Calculated properties

formula  system  functional  remark  segregation energy from its most stable site in bulk Rh (negative if bound) (most stable site) [eV]
O at the Σ3 (111)[1-10] symmetric tilt grain boundary (coherent twin) in fcc Rh  1.33 solute atoms per nm²  r2SCAN  this method missed its lab check; the solute's site lies off the boundary plane  -0.04